compound & symmetry & case & functional & energy of formation [eV] \\
\hline
TiS$_{2}$ & P-3m1 & Ti$_\text{i}^{×}$ center, Ti-rich case, periodic cell with 27 atoms & PBE+D3(BJ) & -3.00 \\